First-principles data

crystal  symmetry  method  remark  excess enthalpy over a mechanical mixture of C2/m YAgS2 and C2/m YAgSe2 [meV atom⁻¹]
Y2Ag2Se3S  Cm, monoclinic  r²SCAN0  doubtful: it includes the strain energy of another functional's geometry  2.525